Computed values

Phosphorus trapped by the silicon vacancy in CoSi2 (No. 225) (P coordinated by 4 Co and 6 Si) was studied in r²SCAN, where its P LVM energy (lowest of 3 modes, fixed host) equals 39 meV, its second-lowest of the three local vibrational mode energies of P (host atoms fixed) equals 39 meV and its highest P vibrational frequency ħω in the rigid-lattice approximation equals 39 meV.
In migration by the vacancy mechanism in TiSi (Pnma) (on Si's site, paired with a vacancy of Si, axes b < c < a) was studied in PBEsol on r2SCAN geometries (remark: not checked against measurements), where its binding energy of the solute–vacancy pair (positive values mean binding) equals 0.30 eV.
A free-standing 3.11 nm thick (110) film of CuAl2 (I4/mcm) (29 atomic layers, both faces Al-terminated and cut 1.35 Å above the next Al layer, with 4.9 O atoms/nm² adsorbed in an ordered layer on the top face) was studied in r²SCAN (remark: this method missed its lab check on elements' work functions), where its mean work function φ (upper and lower surfaces) equals 4.43 eV.
single Li atom on suspended 1H-MoS2 monolayer with a nearest opposite-face pair of S vacancies at 6% biaxial tension was studied in HSE06+rVV10 on r2SCAN+rVV10 geometries (remark: not checked against measurements), where its permeation barrier across the sheet, referenced to the landing site equals 0.00 eV.
Within binary-encounter-Bethe (BEB) theory on G0W0 levels//ωB97X-D3(BJ), gaseous SiCl2(SMe2) (name: dichloro(dimethyl sulfide)silicon) (remark: not checked against measurements) is found to have an electron-impact TICS at 10 eV of 0.431 Å², an electron-impact TICS at 12 eV of 1.39 Å², an electron-impact TICS at 15 eV of 4.13 Å², an electron-impact TICS at 20 eV of 9.09 Å², an electron-impact TICS at 30 eV of 15.7 Å² and an electron-impact TICS at 50 eV of 20.4 Å².
The reaction O-Zr(MeCp)2(OMe)* + H2O → O-Zr(MeCp)2(OH)* + MeOH (co-reactant's ligand exchange; following O-H* + Zr(MeCp)2Me(OMe) → O-Zr(MeCp)2(OMe)* + CH4; the grafted Zr is bonded to one O of the surface) on SiO2(101) (α-cristobalite, 4.9 single silanols/nm²) (cell area 1.63 nm²) was studied in HSE06-D3(BJ)//r2SCAN+rVV10 with a ωB97M-V cluster correction (remark: r2SCAN+rVV10 missed its lab check on barriers; a higher saddle may lie on the way), where its E(TS) − E(adsorbed reactants) equals 0.82 eV, its TS energy relative to isolated reactants equals 0.36 eV and its reverse activation energy relative to the adsorbed products equals 0.81 eV.
a junction of two fcc Ir(111) electrodes with 3.5 H atoms per nm² between them (bottom-up layer sequence, 0° between close-packed rows, leads aligned with one another) was studied in RPBE (remark: the same calculation in r2SCAN missed its lab check; an idealized interface), where its work of separation along the weakest cleavage plane equals 3.69 J m-2.
C on Al's site next to La on Al's site in α-Al2O3 (R-3c) (charge -2, spin 1/2, about C1 symmetry, nucleus: Al with 3 O at 1.80 to 1.88 Å and 1 C at 2.11 Å, 2.11 Å from the atom with the most spin) was studied in HSE06, where its quadrupole coupling constant CQ(²⁷Al) equals 5.76 MHz, its η equals 0.63, its site spin magnetisation (Voronoi-cell integration) equals 0.016 electrons, its Ns↑ − Ns↓ in the atom's PAW sphere equals 0.003 electrons, its atomic p spin population ρp (PAW sphere) equals 0.005 electrons and its d contribution to the site's PAW-sphere spin magnetisation equals 0.004 electrons.
Within HSE06, Si_Hf-H_i in baddeleyite-type HfO2 (total magnetization (μB): 0 for q = +1, 1 for q = 0) (remark: one charge is never the lowest (negative U); such values missed their lab check) is found to have a Franck–Condon shift dFC in charge state +1, from the geometry of charge state 0 of 2.96 eV.
Within harmonic transition-state theory on RPBE//rev-vdW-DF2, the dissociation of Rh(acac)2* into Rh(acac)* and acac* on the Rh(100) surface (acac: acetylacetonate) (remark: DFT didn't follow the whole path) is found to have a log10 k_fwd (s⁻¹) at 200 °C of 9.5, a log10 k_fwd (s⁻¹) at 300 °C of 10.3, a log10 k_fwd (s⁻¹) at 400 °C of 10.9 and a log10 of the reverse rate coefficient in s⁻¹ per surface site at 300 °C, for unit coverages of the reacting species of 5.7.
F-substituted rutile GeO2(110) (initially bare, 5.6 O/nm² replaced, 2 F per O) (1.07 nm² supercell) was studied in r2SCAN+rVV10 (remark: sensitive to the slab's thickness), where its back bonds broken per computational cell equals 0.
Within HSE06, an O vacancy with added 2 H near the interface of Al2O3 on 4H-SiC(0001) (0.8 Å inside the amorphous Al2O3 layer from interface 1, which it forms with the Si face ((0001)) of 4H-SiC) (remark: one site in one model; a lower structure may be missing; not checked against measurements) is found to have a binding energy (positive if bound) relative to 2 separate atoms of interstitial H 4.6 Å into the amorphous Al2O3 (Fermi level at the VBM of 4H-SiC) of 0.75 eV.
Within r2SCAN with HSE06 band edges, La_B in cubic BP (remark: not converged with the cell's size; unreliable, as a larger cell changes the relaxation energy greatly) is found to have a lattice relaxation energy for electron capture by the +1 charge state of 0.15 eV.
Within DLPNO-CCSD(T)/CBS//B3LYP-D4 plus ωB97M-V/SMD solvation, the oxidation of the Si-Si bond in the silicon cluster model SiH(SiH3)2-SiH3 by H2O2 in aqueous solution (2 additional explicit water molecules, 1 M etchant, stepwise oxidation) (remark: this method missed its lab check) is found to have a G_rel of the reactant complex (RC) at 25 °C, with the infinitely separated reactants set to zero of 29.7 kJ mol⁻¹, a Gibbs energy of activation Δ‡G for TS1 measured from the isolated reactants (formation of the Si-O bond, 25 °C) of 132.4 kJ mol⁻¹, an intermediate Gibbs free energy w.r.t. reactants at infinite separation (unbroken bond, 25 °C) of 120.5 kJ mol⁻¹, a Gibbs free energy change from the separate reactants to transition state 2 (Si–O bond formation, Si–Si and O–O bond rupture, H transfer) at 25 °C of 135.3 kJ mol⁻¹ and a G(product complex) − G(separated reactants) at 25 °C of -461.6 kJ mol⁻¹.
Within ωB97M-V//ωB97X-D3(BJ), the gas-phase dissociation Co(CO)(NO)(NMe3)⁺ → Co(NO)(NMe3) + CO⁺ (remark: not checked against measurements; spin-contaminated) is found to have a dissociation energy at 0 K of 9.06 eV.
Within HSE06-D3(BJ)//r2SCAN+rVV10, the reaction BCl3 → BCl2* + Cl* (dissociative adsorption) on bare Ge(100), with buckled dimers (p(2×2)) (1.28 nm² cell) (remark: r2SCAN+rVV10 missed its lab check on barriers; a barrierless path may exist) is found to have a surface reaction barrier from the adsorbed reactant, E_act of 0.01 eV, an ETS relative to separated reactants of -1.07 eV and a reverse reaction barrier of 0.32 eV.
Within DD-r2SCAN, Be_C-Mg_C in diamond (C) (ground-state structure at each charge state q) is found to have a relaxation volume of the defect with charge -2, electron chemical potential at the VBM of 11.2 Å^3, a relaxation volume in charge state -2 with the Fermi level at the conduction band minimum of 9.5 Å^3, a slope of defect formation energy vs. (001) biaxial tensile strain, charge state -2, Fermi level at VBM of -588 meV/%, a rate of change of the formation energy with uniaxial-stress tensile strain along [110], q = -2, Fermi energy at the valence band edge, lowest value over orientations of -372 meV/% and an upper limit over orientations of the formation energy vs. tensile strain slope, uniaxial stress along [110], charge -2, Fermi energy at the valence band edge of -210 meV/%.
Within r2SCAN+rVV10, the band of the twist of CH2 bonded to C and N (mixed with the wag of CH2 bonded to C and N; 4 modes per cell) at the reacting site after the step Hf(NEtMe)4 → Hf(NEtMe)3* + NEtMe* on p(2×2) asymmetric-dimer phase of bare Si(100) (1.2 nm² surface cell) (remark: not checked against measurements; the product may have lower forms) is found to have an infrared intensity per cell for polarization perpendicular to the surface of 1.4 km/mol.
An F atom (in F6Mo; bonded to Mo; one of 3 alike) of reacted MoF6 (turned into F6MoO (with O from the slab, on Zn)) on wurtzite ZnO(10-10) hydroxylated to 3.0 terminal and 3.0 bridging OH plus 3.0 adsorbed H2O per nm² (0.75 nm⁻² coverage) was studied in r2SCAN on r2SCAN+rVV10 geometries (remark: other products may be lower), where its ground-state QTAIM charge of F equals -0.58 e, its final-state partial charge on F from Bader analysis, including the charge of the core hole equals 0.04 e, its core-hole-induced increase in the adsorbate's Bader electron count (overestimates CT) equals 0.25 and its peak-to-peak variation of the initial-state fluorine 1s shift among like atoms equals 0.10 eV.
An O atom (bonded to 3 In and 1 Zn; 2.66 Å from the defect) at an O vacancy with one H 2.3 Å away (charge -1; as H on metal; the missing O was bonded to 2 In and 2 Ga; the metals nearest to the vacant site are In at 1.8 Å, Ga at 2.2 Å, In at 2.4 Å, Ga at 2.4 Å and In at 2.8 Å) in amorphous phase of In-Ga-Zn-O with 3:2:1 cation stoichiometry was studied in r²SCAN (remark: such values missed their lab check; a learned potential made the glass; metals trap two of the electrons, and in HSE06 such forms are almost never as stable as charge +1), where its oxygen-17 quadrupolar coupling C_Q equals 2.91 MHz and its quadrupole asymmetry parameter η equals 0.51.
Within B3LYP-D4/C-PCM, the first transition state in the aqueous cleavage of the Ge-O bond of Ge(GeH3)2(OH)-OGeH3 (a cluster model of germanium's native oxide) by OH⁻ (3 further explicit waters, etchant at 1 mol/L, associative path; at this point: Ge-O forms and H transfer) is found to have a distance between the central Ge and the leaving O of 1.858 angstrom, an imaginary frequency magnitude of 586 cm-1, an interatomic distance r(Ge-O) for the developing bond of 2.743 angstrom and an angle between the forming bond and the leaving-group bond of 179 deg.
Within PBEsol, a single Mo adatom on Ti(0001) under 3% of biaxial tension (remark: functionals disagree on its spin) is found to have a distance to the closest Ti atom at the transition state for the easiest surface hop of 2.28 angstrom, a saddle-point height over the outermost atom of the clean surface, lowest-energy hopping path of 1.42 angstrom and an adatom spin moment magnitude (Hirshfeld) at the lowest-barrier hopping saddle point of 0.01 μB.
Within HSEsol, Be_Si-Ga_Si in 4H-SiC (No. 186) (ground-state structure at each charge state q) (remark: the spin is unsure; not checked against measurements) is found to have an algebraically smallest eigenvalue of Pij, the elastic dipole tensor, in the 0 charge state (positive if the crystal expands) of -5.7 eV, an intermediate principal elastic dipole component, charge 0 (sign convention: positive = expansive) of 6.4 eV and a P1 in the 0 charge state (elastic dipole principal values ordered P1 ≥ P2 ≥ P3, positive for dilatation of the crystal) of 12.7 eV.
Within ωB97M-V with measured sublimation enthalpies and rev-vdW-DF2's formation energy of the solid, the reaction Ni(iPr-dad)2(g) + 2 SiH3CH3(g) → NiSi2(s) + 2 iPr-dad(g) + C2H2(g) + 5 H2(g) (iPr-dad: 1,4-diisopropyl-1,4-diazabutadiene) (remark: this method missed its lab check) is found to have a ΔH_298K for the reaction of 2.53 eV.
Within PBEsol, Au_5 cluster on TiN(111) with F at 100% of the next-layer N sites (lowest-energy isomer identified, without surface reaction) (remark: the same calculation in r2SCAN+rVV10 missed its lab check; a larger cell may hold a lower, longer shape; an idealized termination) is found to have an energy per atom relative to the bulk metal of 1.73 eV and a cluster binding energy per atom with respect to atoms in vacuum (> 0 if bound) of 2.00 eV.
Within RPBE on rescaled r2SCAN geometries, a freestanding 2.29-nm-thick (110)-oriented thin film of PtAl2 (No. 225) (11-layer slab at 300 K, current in the [001] direction) (remark: not checked against measurements) is found to have a Sharvin conductance per width GSh/W at a Fermi-level offset of -0.2 eV of 21.6 G₀/nm, a Sharvin conductance per width GSh/W at a Fermi-level offset of -0.1 eV of 21.5 G₀/nm, a Sharvin conductance per width GSh/W at a Fermi-level offset of +0.1 eV of 19.7 G₀/nm and a Sharvin conductance per width GSh/W at a Fermi-level offset of +0.2 eV of 18.8 G₀/nm.
Within r2SCAN molecular dynamics, the recoil ejection of Br from the surface of (111) surface of aluminum, initially bare, with 4.8 bromine atoms added per square nanometer (0.83 nm² slab at 0 K, outermost Br launched along the outward normal, 1 bond to substrate Al) (remark: this method missed its lab check on differences between elements' cohesive energies; from the kinematics of one elastic head-on hit from behind, so not a sputtering threshold) is found to have a minimum He ion energy needed to transfer the threshold recoil energy of 21.2 eV, a minimum Ne ion energy needed to transfer the threshold recoil energy of 5.98 eV, a minimum Ar ion energy needed to transfer the threshold recoil energy of 4.33 eV, a minimum Kr ion energy needed to transfer the threshold recoil energy of 3.85 eV, a minimum Xe ion energy needed to transfer the threshold recoil energy of 4.09 eV and a minimum electron kinetic energy needed to reach the recoil threshold of 125 keV.
Within LAK on r2SCAN geometries, an O atom (bonded to 1 In and 2 Ga; 2.56 Å from the defect) at an O vacancy with one H 4.3 Å away (charge -1; as H on metal; the missing O was bonded to 1 In and 2 Ga; the metals nearest to the vacant site are Ga at 1.6 Å, Ga at 1.7 Å, In at 1.8 Å, Ga at 2.7 Å and Ga at 4.2 Å) in amorphous In-Ga oxide (In:Ga = 1:1) (remark: such values missed their lab check; a learned potential made the glass; metals trap two of the electrons, and in HSE06 such forms are almost never as stable as charge +1) is found to have an oxygen-17 quadrupolar coupling C_Q of 5.76 MHz.
Within r2SCAN ΔSCF on r2SCAN+rVV10 geometries, a C atom (in C4H10Al; bonded to 3 H and C; 2.5 Å above the adsorbate-free surface's top heavy atom) of reacted AlEt3 (split into C4H10Al (on Ga and O) and C2H5 (on Ga)) on bare (010) face of beta-Ga2O3 (0.73 nm⁻² coverage) (remark: not checked against measurements; the surface is metastable, as it has a lower form; other products may be lower) is found to have a shift in carbon 1s binding energy from that of carbon bonded to 3 H and one C in the gas-phase AlEt3 monomer of -0.29 eV, a C 1s initial-state shift with respect to C bound to 3 H and C in the gas-phase AlEt3 molecule of 0.80 eV and a final-state (screening) contribution to the C 1s binding-energy shift relative to C bonded to 3 H and C in gaseous AlEt3 of -1.09 eV.
Within r²SCAN, an extra O atom in amorphous Ni55W45 (mean over cells) (remark: not checked against measurements; the glass itself settled at a site, which makes this unsure; a cell of the glass isn't fully settled; a most stable site has a host atom moved to another place, and a lower one may have been missed; a learned potential made the glass) is found to have a zero-point correction to the solution energy at the most stable site (from triplet O2 gas) of 0.03 eV.
the reaction of the F⁻ anion with SiF3–NHSi(CH3)3 (model compound for SiCN) that cleaves the Si–N linkage in water (3 extra explicit H2O, [etchant] = 1 M, associative pathway) was studied in LC-ωPBE-D3(BJ)/SMD//B3LYP-D4 (remark: this method missed its lab check; ωB97M-V's Si-N barriers are far below those from measured etch rates), where its Gibbs free energy of activation ΔG‡ at 25 °C for the greatest climb from the reactants or any previously reached minimum equals 42.1 kJ mol⁻¹ and its log₁₀(k_TST/s⁻¹) per bond (25 °C, [etchant] = 1 M) equals 5.4.
the short-circuited Ti/wz-Al0.86Sc0.14N/Ti heterostructure with all layers (0001)-oriented (thickness: 8 cation planes, alloy ordering: zigzag chains of the minority cation, electrodes: hcp Ti strained to the film, domain state: single) was studied in PBEsol with a finer k-mesh on r2SCAN+rVV10 geometries (remark: the same calculation in r2SCAN+rVV10 missed its lab check; an interface reacted; includes any change in the interface's bonding), where its n-type Schottky barrier for P away from the electrode relative to P toward it equals -1.00 eV.